DFT results

In3Ti4 (P6_3/m), (0001) slab, 11.8 Å slab
functional: PBEsol
E_surf: 1.40 J m⁻²

ZnCd2Te3 (C2), (1 0 0) slab, 6.7 Å slab
functional: r²SCAN+D4
VBM depth below vacuum: 5.49 eV